Simulation summary

Ir2AuZn8 (space group Cmmm); r2SCAN; average Ir Bader charge: -1.05 e; average Au Bader charge: -1.08 e; average Zn Bader charge: 0.40 e
Ba4Pd2Pt (space group I-42d); r2SCAN; Ba 5d partial density of states at the Fermi level per eV per Ba atom: 0.51; Pd 4d partial density of states at the Fermi level per eV per Pd atom: 0.050; Pt 5d partial density of states at the Fermi level per eV per Pt atom: 0.059
MgInGa2 (space group Pmmn); r2SCAN; Im ε_inter at ħω = 0.5 eV: 177; Im ε_inter at ħω = 0.75 eV: 104; Im ε_inter at ħω = 1 eV: 70; Im ε_inter at ħω = 1.25 eV: 50; Im ε_inter at ħω = 1.5 eV: 33; Im ε_inter at ħω = 2 eV: 24
MgAg6Sb (space group P4/mmm); r2SCAN; reflectance at 450 nm: 62 %; reflectance at 550 nm: 65 %; reflectance at 633 nm: 70 %; reflectance at 650 nm: 70 %
Cs3Tl2Br5Cl2 (space group I4/mmm); r2SCAN+rVV10; real part of the dielectric function at 633 nm: 3.1; imaginary part of the dielectric constant at a wavelength of 633 nm: 0.36
Cs3NaPb2F9 (space group P-3m1); r2SCAN; optical absorption per unit volume of a small spherical particle in water between 400 and 700 nm: 2.6 μm²/μm³; optical absorption per unit volume of a small spherical particle in water between 700 and 1350 nm: 5.5 μm²/μm³
BaAg2RhCl8 (space group P-1); HSE06; calculated bandgap Eg for a single spin orientation: 2.98 eV
Mo3P (trimolybdenum phosphide) (space group I-42m); r2SCAN; G: 107 GPa; Young modulus: 284 GPa; Poisson's ratio: 0.32; ρ: 9.16 g/cm³; bulk modulus −V(∂P/∂V): 270 GPa; A^U: 0.12; vs expt.: density 9.14 g/cm³ (tetragonal)
Ba3Sr6In (space group P21/m); r2SCAN; magnetisation μ0M: 0.001 T; spin polarisation P(EF): -34 %
LaNi (space group Pnma); r2SCAN; La 5d partial density of states at the Fermi level per eV per La atom: 0.83; La 4f partial density of states at the Fermi level per eV per La atom: 0.077; Ni 3d partial density of states at the Fermi level per eV per Ni atom: 0.34
Ca2YMgO (space group P4/mmm); r2SCAN; unscreened intraband plasma energy: 2.74 eV; unscreened plasma energy (minimum over polarisation directions): 2.18 eV; lowest bulk plasmon energy: 8.28 eV; solar absorptance at zero transmittance: 52 %; VLT (10 nm film): 35 %; hyperbolic bandwidth: 0.00 eV
Ca3CrN4 (space group Pbca); r2SCAN shifted to the HSE06 gap; calculated absorption edge offset above Eg: 0.14 eV; direct optical absorption onset E_onset at 10 μm⁻¹: 2.90 eV; α_dir(589 nm): 0.00 per μm; η_max of an ideal 0.5 μm thick solar cell (direct transitions only): 7.8 %
LiBa2CoH6 (space group P-3m1); r2SCAN; Ba 5p orbital occupancy per atom: 6.0; normalized first moment of the occupied Ba 5p projected density of states about the VBM: -14.31 eV; Co 3d orbital occupancy per atom: 8.0; normalized first moment of the occupied Co 3d projected density of states about the VBM: -1.97 eV; H 1s orbital occupancy per atom: 1.5; normalized first moment of the occupied H 1s projected density of states about the VBM: -4.66 eV
PdF3 (palladium trifluoride) (space group R-3c); r2SCAN; net spin moment: 0.2 μB/atom; vs expt.: PdF3 (phase not stated): saturation moment per atom 0.225 μB (4.2 K)
LaTiOSe2 (space group C2/m); r2SCAN; average QTAIM atomic volume of La: 19.5 Å³; average QTAIM atomic volume of Ti: 10.2 Å³; average QTAIM atomic volume of O: 13.3 Å³; average QTAIM atomic volume of Se: 28.1 Å³
Sr2InNpS6 (space group P21/c); r2SCAN+rVV10; formation enthalpy: -1.7 eV per atom